Within transition-state theory on rev-vdW-DF2//r²SCAN+rVV10, the reaction Hf(NMe2)4 → C8H23HfN4* + H* (by C-H scission; Hf(NMe2)4 = tetrakis(dimethylamido)hafnium) at a full inhibitor layer of pyridine (bound by pyridine → C5H4N* + ½ H2; 4.7 per nm²), less one molecule per cell, on bare (111) face of copper (A = 1.48 nm², P = 10 Pa) (remark: not checked against measurements; from a constrained structure, not a true saddle; with estimated vibrations) is found to have an Arrhenius activation energy of the reaction from the adsorbed state at 250 °C of 1.42 eV, a lg(k/s⁻¹) for the reaction starting from the adsorbed state, 250 °C of -3.7 and a base-10 logarithm of the reactive sticking coefficient, 250 °C of -16.5. A surface O atom (bonded to Si, and to Sn of the adsorbate; 0.3 Å below the adsorbate-free surface's top heavy atom) beside the adsorbed product of the step Sn-O-H* + Hf(NMe2)4 → Sn-O-Hf(NMe2)3* + HNMe2 (earlier: SnCl4 binds at O-H and loses Cl as HCl, then H2O replaces the grafted group's Cl with OH, releasing HCl (three times)) on (101) surface of α-cristobalite SiO2 with a single-silanol density of 4.9 nm⁻² (adsorption density 0.61 nm⁻²) was studied in HSE06 ΔSCF on r²SCAN+rVV10 geometries (remark: its lab check passed, but had no case like this; the product may have lower forms), where its BE(O 1s) relative to E_vac of the surface prior to adsorption (single-line experimental calibration) equals 536.77 eV and its oxygen 1s core-electron binding energy shift (ΔCEBE) from the same level in the substrate equals -1.19 eV. Within r²SCAN-D4//PBE0-D3(BJ), the gas-phase reaction MnCl2 → MnCl + Cl is found to have a bond strength as the dissociation enthalpy at T = 298 K of 439.6 kJ/mol. the aqueous cleavage of the Si-F bond of Si(SiH3)3-F (a cluster model of silicon after a halogen's etch) by HO2⁻ (keeping its O-O bond) (3 further explicit waters, etchant at 1 mol/L, associative path) was studied in ωB97M-V/SMD//B3LYP-D4 (remark: this method missed its lab check), where its Gibbs energy of activation at 25 °C taken as the largest increase from the reactants or any preceding minimum on or off the reaction path equals 43.2 kJ/mol, its log₁₀(k_TST/s⁻¹) per bond (25 °C, [etchant] = 1 M) equals 5.2 and its dilute-limit log k at 25 °C (k = second-order Eyring rate constant per bond in M⁻¹ s⁻¹) equals 7.2. A substitutional Fe impurity at the Al site (Fe(Al)) in aluminum arsenide (AlAs) (neutral charge state, spin moment 5 μ_B, defect density 1×10²⁰ cm⁻³) was studied in r²SCAN + T-matrix and Boltzmann transport (remark: this method missed its lab check; leaves out scattering by the defect's spin or reorientation), where its mode-averaged phonon-defect scattering rate at 0.5 THz with only the interatomic force constants (IFCs) perturbed equals 0.0081 ns⁻¹, its mode-averaged phonon-defect scattering rate at 1 THz with only the interatomic force constants (IFCs) perturbed equals 0.14 ns⁻¹, its mode-averaged phonon-defect scattering rate at 1.5 THz with only the interatomic force constants (IFCs) perturbed equals 0.77 ns⁻¹, its mode-averaged phonon-defect scattering rate at 2 THz with only the interatomic force constants (IFCs) perturbed equals 2.8 ns⁻¹, its mode-averaged phonon-defect scattering rate at 3 THz with only the interatomic force constants (IFCs) perturbed equals 15 ns⁻¹ and its mode-averaged phonon-defect scattering rate at 4 THz with only the interatomic force constants (IFCs) perturbed equals 26 ns⁻¹. Cl on Bi's site in free-standing monolayer BiOCl was studied in dielectric-dependent range-separated hybrid r²SCAN, where its thermodynamically stable charge state with the Fermi level at mid-gap equals -2 e, its largest stable q (signed) equals 2 e and its minimum stable defect charge q_min equals -2 e. a pair of neutral F and Y atoms in vacuum (lowest electronic state found, relative to the separated-atom limit) was studied in scalar-relativistic MP2 (remark: not checked against measurements), where its E_int at R = 1 Å equals 47.39 eV, its E_int at R = 1.1 Å equals 27.26 eV, its E_int at R = 1.2 Å equals 14.52 eV, its E_int at R = 1.3 Å equals 6.120 eV, its E_int at R = 1.4 Å equals 0.555 eV and its E_int at R = 1.5 Å equals -3.047 eV. LiPdIn2 [Fm-3m] (r2SCAN lattice parameters and atomic positions) was studied in DFT-r2SCAN, where its product of bulk resistivity and electron mean free path, ρ₀λ, for constant mean free path equals 12.1 ×10⁻¹⁶ Ω m². hydroxylated m-HfO2(-111) (2.3 terminal and 2.3 bridging OH nm⁻²) after exchange of 4.6 OH nm⁻² for Br (simulation cell with a 1.31 nm² cross-section parallel to the surface) was studied in r²SCAN+rVV10, where its modification-induced vacuum level shift, measured against the potential deep inside the slab equals 1.14 eV. formation of the SiH3⁺ fragment ion via e⁻ + Si(SiH3) → Si + SiH3⁺ + 2e⁻ in the gas phase was studied in ωB97M-V//ωB97X-D3(BJ) (remark: not checked against measurements), where its thermochemical threshold at 0 K equals 10.51 eV. Within harmonic transition-state theory on RPBE//rev-vdW-DF2, the reaction tmeda* → CH3N(CH3)CH2CHN(CH3)CH3* + H* on Ni/Si-terminated NiSi(010) (axes b < a < c) (tmeda: tetramethylethylenediamine) (remark: the reactant is unbound in this method, so this means little) is found to have a log10(k_f/s⁻¹) at 200 °C of 6.1, a log10(k_f/s⁻¹) at 300 °C of 7.5 and a log10(k_f/s⁻¹) at 400 °C of 8.5. Within DFT-r2SCAN, a vacancy–H defect pair (Va(O)–H(i)) in α-quartz germanium dioxide [P3_121] (most favourable atomic arrangement for each defect charge) (remark: not checked against measurements) is found to have a charge-state -1 relaxation volume, Fermi level pinned to the valence band edge of -8.3 Å^3, a defect relaxation volume in charge state -1 at E_F = E_CBM of -15.0 Å^3, a change in formation energy per unit tensile biaxial strain in the (001) plane for charge state -1 with the Fermi level at the valence band maximum of 2 meV/%, a strain derivative of the defect formation energy for uniaxial stress along [100] (tensile strain positive), charge state -1, E_F at the VBM, minimum over defect orientations of -1 meV/% and an upper limit over orientations of the formation energy vs. tensile strain slope, uniaxial stress along [100], charge -1, Fermi energy at the valence band edge of 1 meV/%. Within PBEsol on rescaled r²SCAN geometries, H(i) migration in ruthenium (Ru) [P6_3/mmc] (remark: the same calculation in r2SCAN missed its lab check on activation energies) is found to have a 3D migration energy barrier E_m without zero-point correction of 0.74 eV and a 3D diffusion barrier with r2SCAN zero-point correction of 0.79 eV. the reaction FeI3(g) + e⁻ → FeI2(g) + I⁻(g) was studied in r²SCAN-D4//ωB97X-D3(BJ) (remark: not checked against measurements), where its thermochemical threshold at 0 K equals -1.09 eV. The etch step (*N)3Si(NH2) + HF(g) + HF(g) → (*N)2SiF(NH2) + *NH + HF(g) (HF breaking the Si-N back bond, with a second HF as the proton's relay) on β-Si3N4(10-10) (NH2: 4.5 nm⁻², NH: 4.5 nm⁻²) (computational cell spanning 1.32 nm² in the surface plane) was studied in RPBE//r²SCAN+rVV10 (remark: not checked against measurements), where its E(separated products) − E(separated reactants) equals -0.10 eV, its ΔE_rxn (separated reactants → separated products, best site found) equals -0.45 eV and its E(adsorbed products) − E(separated reactants) equals -0.68 eV. Within ωB97M-V//ωB97X-D3(BJ), an intermediate of the gas-phase ligand exchange Cu(Me-amd) + Zn(C2H5)2 → Cu(C2H5) + Zn(Me-amd)(C2H5) (singlet, with both the old and the new bonds; Me-amd: N,N'-dimethylacetamidinate) (remark: not checked against measurements) is found to have a H_rel (298 K, separated reactants as zero) of -186.9 kJ/mol. (10-10) cleavage through a layer of substitutional In on Al sites in aluminum nitride (AlN) [P6_3mc] (wurtzite-type, 1 In per 4 planar primitive cells (1.62 at./nm²), electrically neutral cell, fracture through the 1.79 Å gap between atomic planes, Al and N in the outermost layer of each face) was studied in DFT-r2SCAN, where its unrelaxed cleavage energy at full separation equals 5.763 J/m². Within ωB97M-V/C-PCM//B3LYP-D4, HF-mediated Ge–O cleavage of GeF3-OSiH3 in water (cluster model for the oxide of SiGe) (associative attack at 1 molar etchant, with 3 more water molecules included explicitly) (remark: this method missed its lab check) is found to have a G(reactant complex) − G(separated reactants) at 25 °C of 43.1 kJ/mol, a free-energy difference at 25 °C (first intermediate, an adduct, minus separated reactants) of -7.1 kJ/mol, a free energy of the Ge–F bond-forming/H-transfer transition state TS2 at 25 °C relative to the reactants at infinite separation of 0.4 kJ/mol, a ΔG of the second intermediate vs. separated reactants (adduct, 25 °C) of -28.8 kJ/mol, an Int3 adduct free energy vs. free reactants (25 °C) of -47.4 kJ/mol and a G_rel of the 4th intermediate (adduct, 25 °C, separated reactants as reference) of -11.3 kJ/mol. Within r²SCAN+rVV10//rev-vdW-DF2, the surface reaction Mo(CH2CHCHCH2)_ads → Mo(CH2CHCHCH)_ads + H_ads on single-crystal Mo(110) (remark: this method puts whole depositions too far uphill) is found to have a reaction energy for separately adsorbed reactants and products of -0.36 eV. Within r²SCAN+rVV10, Al(NMe2)3 adsorbed on bare C54-TiSi2(001) (molecular adsorption, coverage 0.64 nm⁻²) (remark: the thin slab distorts; the surface is metastable, as it has a lower form) is found to have a substrate deformation energy E_def,sub of 0.64 eV, an adsorbate deformation energy of 2.02 eV, an E_int between the deformed adsorbate and surface of -5.75 eV and a ΔE_c,nl on adsorption (nonlocal dispersion term) of -0.82 eV. Within PBE0-D3(BJ)//ωB97X-D3(BJ), the gas-phase dissociative electron attachment e⁻ + PhEt → Ph + C2H5⁻ (parent molecule: ethylbenzene) (remark: not checked against measurements) is found to have a thermochemical threshold at 0 K of 4.59 eV. A Ga atom (bonded to 5 O; 3.86 Å from the defect) at an O vacancy (charge +2; the missing O was bonded to 1 In and 3 Zn; nearest metals Zn at 2.0 Å, In at 2.2 Å, Zn at 2.4 Å, Zn at 2.7 Å and Zn at 3.3 Å) in amorphous InGaZnO4 (a-InGaZnO4) was studied in DFT-r2SCAN (remark: such values missed their lab check; a learned potential made the glass; includes a lasting rearrangement of the glass), where its ⁷¹Ga quadrupole coupling constant (C_Q) equals 5.8 MHz and its EFG tensor asymmetry equals 0.80. Within DFT-r2SCAN, a Ga atom (bonded to 4 O; 3.24 Å from the defect) at interstitial H (charge -1; as H on metal; nearest metals Ga at 1.6 Å, Ga at 2.5 Å, Ga at 2.5 Å, In at 2.9 Å and Ga at 3.2 Å) in amorphous InGaO_x (In/Ga = 1/1) (remark: not checked against measurements; a learned potential made the glass; usually not the lowest form at this charge; without the cell's charged background, about 0.2 eV higher per unit of positive charge; with the core hole its sign may differ) is found to have an initial-state Ga 1s binding energy relative to the average for gallium in the defect-free film of 0.07 eV and a defect-induced initial-state shift in the Ga 1s binding energy of the same atom of 0.13 eV. Within PBEsol (partly with r²SCAN force constants) + T-matrix and Boltzmann transport, Ni on a lattice site (Ni(C)) in diamond (carbon) (charge state -1, 3 unpaired electrons, free-carrier scattering neglected, defect concentration 1 × 10²⁰ cm⁻³) (remark: the same calculation in r2SCAN missed its lab check on dopants that give free carriers; leaves out scattering by the defect's spin or reorientation; from a small supercell, whose images affect the defect strongly) is found to have a lattice contribution to the thermal conductivity at 200 K of 1020 W m⁻¹ K⁻¹, a lattice contribution to the thermal conductivity at 400 K of 524 W m⁻¹ K⁻¹ and a lattice contribution to the thermal conductivity at 600 K of 440 W m⁻¹ K⁻¹. The band of the twist of CH2 bonded to C and S (mixed with the rock of CH3 bonded to C; the lower in wavenumber of 2 such; one mode per cell) at the reacting site after the step EtSH → SEt* + H* (EtSH dissociates at a bond to H) on bare (0001)-oriented Co (cell covering 0.8 square nanometres) was studied in DFT-PBEsol (remark: not checked against measurements; the product may have lower forms), where its absolute IR intensity A per cell (E-field perpendicular to the surface) equals 0.0 km/mol. the reaction AlH(CH3)2I* → AlH(CH3)2* + I* on Al-terminated Al3Ti(110) was studied in harmonic transition-state theory on r²SCAN+rVV10//rev-vdW-DF2 (remark: the same calculation in rev-vdW-DF2 missed its lab check on barriers; a bond is so stretched that an adsorbate may be little more than its pieces; the path may not begin at the reactant's pose), where its log10(k_f/s⁻¹) at 200 °C equals 11.2, its log10(k_f/s⁻¹) at 300 °C equals 11.3 and its log10(k_f/s⁻¹) at 400 °C equals 11.4. Within HSE06 on r²SCAN geometries, an O atom (bonded to 1 In and 2 Ga; 2.75 Å from the defect) at an O vacancy (charge 0; the missing O was bonded to 2 In and 2 Ga; nearest metals Ga at 1.5 Å, In at 1.9 Å, In at 2.3 Å, Ga at 2.5 Å and Ga at 3.4 Å) in amorphous InGaO_x (In/Ga = 1/2) (remark: such values missed their lab check; a learned potential made the glass) is found to have a ¹⁷O quadrupolar coupling constant C_Q of 5.86 MHz. the reaction 1/2 [RhCl(CO)2]2(g) → Rh(s) + 2 CO(g) + Cl(g) was studied in optB88-vdW//rev-vdW-DF2 (remark: this method missed its lab check, putting depositions too far uphill), where its ΔE_elec of reaction equals 3.83 eV, its reaction Gibbs energy at 200 °C with all gaseous species at partial pressures of 1 bar equals 2.15 eV, its reaction Gibbs energy at 300 °C with all gaseous species at partial pressures of 1 bar equals 1.83 eV and its reaction Gibbs energy at 400 °C with all gaseous species at partial pressures of 1 bar equals 1.51 eV. Within HSE06 ΔSCF, an O atom (bonded to 2 Si at 1.63 to 1.64 Å with an angle of 134°; 5.4 Å from the defect's centre; 3.6 Å into the amorphous SiO2 from the interface) at an O vacancy (charge 0; 0.5 Å into the monoclinic HfO2 from the interface) in a stack of monoclinic HfO2(001)/amorphous SiO2 stack (remark: atoms' shifts narrowly missed their lab check; one small model of the interface; includes this model's interface dipole) is found to have an O 1s CLS vs. the average BE in the defect-free m-HfO2 interior of 1.60 eV. a pair of neutral Ne and Co atoms in vacuum (unrestricted formalism, lowest electronic state obtained) was studied in scalar-relativistic r²SCAN, where its N_α − N_β at R = 0.45 Å equals 1, its N_α − N_β at R = 0.5 Å equals 1, its N_α − N_β at R = 0.6 Å equals 1, its N_α − N_β at R = 0.7 Å equals 1, its N_α − N_β at R = 0.8 Å equals 1 and its N_α − N_β at R = 0.9 Å equals 1. Within rev-vdW-DF2, solid W(C5H5)(CF3)(CO)3 (CF3 has SMILES F[C-](F)F) (molecular crystal, space group P1, 1 formula unit per primitive cell, hypothetical packing copied from the Mo analogue) (remark: this method missed its lab check on differences between like compounds; melting and decomposition are ignored; this method overstates metal-organics' vapor pressures, on average over tenfold; this functional's sublimation energies depend on the pseudopotentials) is found to have a log10 of the vapor pressure in Pa at 25 °C of -0.7, a log10 of the vapor pressure in Pa at 50 °C of 0.5, a log10 of the vapor pressure in Pa at 100 °C of 2.6, a log10 of the vapor pressure in Pa at 150 °C of 4.1 and a sublimation temperature T_sub at a vapour pressure of 1 mmHg of 361 K. Within LAK ΔSCF on r²SCAN geometries, an O atom (neighbours Zn at 1.86 Å (which has 3 O), Zn at 1.93 Å (4 O), Zn at 1.94 Å (4 O); 3.38 Å from the defect) at an O vacancy holding one H (charge -1; as H on metal; the missing O was bonded to 2 In and 1 Zn; nearest metals Ga at 1.1 Å, Zn at 1.8 Å, Zn at 2.0 Å, In at 3.3 Å and Zn at 3.4 Å) in amorphous In-Ga-Zn oxide (In:Ga:Zn = 3:1:1) (remark: not checked against measurements; a learned potential made the glass; it may ionize in a larger cell; metals trap two of the electrons, and in HSE06 such forms are almost never as stable as charge +1; without the cell's charged background, about 0.2 eV higher per unit of positive charge) is found to have an O 1s binding energy relative to the average for oxygen in the defect-free film of -0.60 eV.